{"compound": "AsSbBrCl2I3", "system": "sheet", "method": "SevenNet-l3i5 (machine-learned potential)", "mixing energy relative to isostructural AsSbCl3I3 and AsSbBr3I3 sheets [meV/atom]": 0.514}